First-principles data

Crystal, Symmetry, Functional, Surface energy [J/m2]
SrCu7O12(100), Im-3, r2SCAN, 1.1